PbSn2O4 (space group P42/mbc); r2SCAN; net magnetization 0.00 μB/atom
Mg3In2O6 (space group C2/m); r2SCAN; crystal density 5.32 g/cm³; decomposition energy ΔEd (compound minus competing phases) 90 meV per atom; atomisation energy per atom 4.82 eV/atom